- CaLaNi17 (R3m): DFT (r2SCAN) magnetic moment 0.5 μB per atom
- YNiAl5 (P4/mmm): DFT (r2SCAN) density of electronic states at εF 0.29 per eV per atom
- Ca5Mg2Ga (Pbam): DFT (r2SCAN) shortest Ca–Ga distance 3.08 Å, shortest Ca–Mg distance 3.39 Å
- V3FeIr6 (P2_1/m): DFT (r2SCAN) shortest Fe–Ir distance 2.60 Å, shortest V–Ir distance 2.62 Å, minimum Ir–Ir interatomic distance 2.65 Å
- Fr2NiCl5 (P4/mmm): r2SCAN+U+rVV10 Ni 3d orbital occupancy per atom 8.2, band center ε_3d − E_VBM of occupied Ni states -3.22 eV, Cl 3p orbital occupancy per atom 5.6, band center ε_3p − E_VBM of occupied Cl states -1.34 eV
- YZrGa (I4/mmm): DFT (r2SCAN) imaginary part of the dielectric constant due to interband transitions at 3 eV 12, imaginary part of the dielectric constant due to interband transitions at 5 eV 7.3
- Mg4RhAgAu2 (R-3m): DFT (r2SCAN) shortest Mg–Au distance 2.73 Å, shortest Mg–Rh distance 2.73 Å, shortest Mg–Ag distance 2.81 Å
- La8SiAs3Te4 (R-3m): r2SCAN+rVV10 V/N 32 Å3/atom
- NaSn2(AsO4)3 (R-3c): DFT (r2SCAN) E_hull 6 meV/atom, cohesive energy of the solid 4.38 eV per atom, calculated density 4.22 g/cm^3, heat of formation with spin-orbit effects included -1.585 eV per atom
- Mg4Al3 (C2/m): DFT (r2SCAN) R(450 nm) 88 %, R(550 nm) 87 %, R(633 nm) 86 %, R(650 nm) 85 %
- MgScHfS4 (Imma): DFT (r2SCAN) (remark: metallic, and in good metals electrons carry most of the heat) Pugh's ductility index (B/G) 3.01, longitudinal sound velocity 5.32 km s⁻¹, shear wave velocity 2.55 km s⁻¹, mean acoustic wave velocity 2.87 km s⁻¹, Debye temperature (ΘD) 308 K, amorphous limit of the lattice thermal conductivity 0.75 W/(m K)
- C10H18CuN4O14P4 (P-1): r2SCAN+rVV10 computed electronic band gap 2.0 eV
- Pd3Cu2Au7 (Fmmm): DFT (r2SCAN) Pd 4d orbital occupancy per atom 9.5, palladium 4d band centre (filled states only, Fermi level at zero) -2.27 eV, Cu 3d orbital occupancy per atom 9.8, copper 3d band centre (filled states only, Fermi level at zero) -2.14 eV, Au 5d orbital occupancy per atom 9.7, gold 5d band centre (filled states only, Fermi level at zero) -4.29 eV
- SrMgCr2O8 (P-3m1): DFT (r2SCAN) effective hole mass parallel to the ab plane 1.6 m0
- Ca2Au2ZnIn3 (Cm): DFT (r2SCAN) imaginary part of the dielectric constant due to interband transitions at 0.5 eV 39, imaginary part of the dielectric constant due to interband transitions at 0.75 eV 38, imaginary part of the dielectric constant due to interband transitions at 1 eV 32, imaginary part of the dielectric constant due to interband transitions at 1.25 eV 27, imaginary part of the dielectric constant due to interband transitions at 1.5 eV 24, imaginary part of the dielectric constant due to interband transitions at 2 eV 20
- Tl2SbSe3 (C2/m): r2SCAN+rVV10 V/N 28 Å3/atom
- V2InSn2 (Cmce): DFT (r2SCAN) shortest V–Sn distance 2.72 Å, shortest V–In distance 2.84 Å
- V2Mo8Al (C2/m): DFT (r2SCAN) V-3d N(EF) per eV per V atom 0.67, Mo-4d N(EF) per eV per Mo atom 0.61, Al-3p N(EF) per eV per Al atom 0.24
- K4CeY3Se8 (R-3m): r2SCAN+rVV10 energy separation to the next valence band of the same spin 1.51 eV, absolute energy difference between the majority- and minority-spin VBMs 1.48 eV
- RbKPb2Bi2 (Imm2): r2SCAN+rVV10 Bi quadrupolar coupling magnitude 566 MHz, highest zero-field quadrupole resonance frequency of the Bi nuclei 92.6 MHz
- RbLiPuCl6 (P-31c): r2SCAN+U E_hull 1 meV/atom, calculated density 3.17 g/cm^3
- Zr3Ag5 (P4/mmm): DFT (r2SCAN) minimum Ag–Ag interatomic distance 2.83 Å, shortest Zr–Ag distance 2.97 Å, minimum Zr–Zr interatomic distance 3.12 Å
- Zr2As2TeS (Imm2): DFT (r2SCAN) unscreened plasma frequency 0.72 eV, vF,rms 2.61 ×10⁵ m/s, resistivity–mean free path product (ρλ) 295 ×10⁻¹⁶ Ω m², smallest principal plasma frequency 0.46 eV, highest plasma frequency ωp in any direction 1.03 eV, ρ × λ (best axis) 162 ×10⁻¹⁶ Ω m²
- calcium titanate (P4mm): DFT (r2SCAN) average electron effective mass 0.73 m0